Simulation summary

With DFT (LDA), we obtain for Sn-doped antipolar o-ZrO₂ (Pbca) with Sn on 3.12% of cation sites and 3.12% of O sites vacant without charge compensation (stress-free, one quasi-random Zr31SnO62 cell) (remark: not checked against measurements) an energy relative to the polar Pca21 phase of -5.1 meV per formula unit.

Calculations on monoclinic (P21/c) ZrO₂ where Ga and Sc occupy 6.25% and 6.25% of the cation sites and compensating vacancies occupy 3.12% of the O sites (stress-free, one quasi-random Zr28Ga2Sc2O62 cell) with r2SCAN+rVV10 (remark: not checked against measurements; the polar phase is strongly distorted) yield an energy relative to the polar Pca21 phase of -29.4 meV per formula unit.

With DFT (LDA), we obtain for lutetium-doped tetragonal Hf₀.₅Zr₀.₅O₂ (space group P42/nmc) with Lu on 6.25% of its cation sites and compensating vacancies on 1.56% of its O sites (stress-free, one quasi-random Hf15Zr15Lu2O63 cell) (remark: the same calculation in r2SCAN+rVV10 missed its lab check) an energy relative to the polar Pca21 phase of 7.7 meV per formula unit.

With HSE06 on r2SCAN+rVV10 geometries, we obtain for antipolar orthorhombic (Pbca) Hf0.5Zr0.5O2 with Gd on 6.25% of the cation sites and Ta on 6.25% of the cation sites (stress-free, one quasi-random Hf14Zr14Gd2Ta2O64 cell) (remark: not checked against measurements) an energy relative to the polar Pca21 phase of -10.4 meV per formula unit.

Calculations on tetragonal Hf₀.₅Zr₀.₅O₂ in P42/nmc with Al at 12.5% and Ge at 6.25% of the cation sites and O vacancies at 3.12% of the O sites for charge neutrality (stress-free, one quasi-random Hf13Zr13Al4Ge2O62 cell) with r2SCAN+rVV10 (remark: this method missed its lab check; the polar phase is strongly distorted; the tetragonal cell is distorted, and is tetragonal only on average) yield an energy relative to the polar Pca21 phase of -85.1 meV per formula unit.

With DFT (PBEsol), we obtain for tetragonal ZrO₂ in P42/nmc with La at 3.12% and Al at 3.12% of the cation sites and O vacancies at 1.56% of the O sites for charge neutrality (stress-free, one quasi-random Zr30LaAlO63 cell) (remark: the same calculation in r2SCAN+rVV10 missed its lab check) an energy relative to the polar Pca21 phase of -12.8 meV per formula unit.

With DFT (LDA), we obtain for Sr-doped tetragonal HfO₂ (P42/nmc, 6.25% cation substitution, 3.12% of O sites vacant for charge compensation) with dopants sequentially filling adjacent cation planes perpendicular to the b axis of the polar phase (stress-free, Hf30Sr2O62 cell) (remark: the same calculation in r2SCAN+rVV10 missed its lab check; the tetragonal cell is distorted, and is tetragonal only on average) an energy relative to the polar Pca21 phase of -23.2 meV per formula unit.

With DFT (PBEsol), we obtain for titanium-doped o-Hf₀.₅Zr₀.₅O₂ (Pbcn), dopant content 9.38% of cation sites (stress-free, one quasi-random Zr15Hf14Ti3O64 cell) (remark: not checked against measurements) an energy relative to the polar Pca21 phase of 55.2 meV per formula unit.

With r2SCAN+rVV10, we obtain for erbium-doped tetragonal Hf₀.₅Zr₀.₅O₂ (space group P42/nmc) with Er on 6.25% of its cation sites and compensating vacancies on 1.56% of its O sites (stress-free, one quasi-random Hf15Zr15Er2O63 cell) (remark: this method missed its lab check) an energy relative to the polar Pca21 phase of 19.8 meV per formula unit.

Calculations on vacancy-compensated antipolar Pbca-ZrO₂ (12.5 cation% Gd, 6.25 cation% Si, 3.12% of O sites vacant) (stress-free, one quasi-random Zr26Gd4Si2O62 cell) with DFT (r2SCAN) (remark: not checked against measurements; the polar phase is strongly distorted) yield an energy relative to the polar Pca21 phase of 1.2 meV per formula unit.

Calculations on Nb/N co-substituted tetragonal HfO₂ of space group P42/nmc, with Nb on 3.12% of cation sites and N on 1.56% of anion sites (stress-free, one quasi-random Hf31NbO63N cell) with HSE06 on r2SCAN+rVV10 geometries (remark: the same calculation in r2SCAN+rVV10 missed its lab check) yield an energy relative to the polar Pca21 phase of 70.5 meV per formula unit.

With DFT (r2SCAN), we obtain for ZrO₂ in the antipolar Pbca structure, dual-substituted on the cation sublattice with 6.25% La and 6.25% Ta (stress-free, one quasi-random Zr28La2Ta2O64 cell) (remark: not checked against measurements) an energy relative to the polar Pca21 phase of -10.1 meV per formula unit.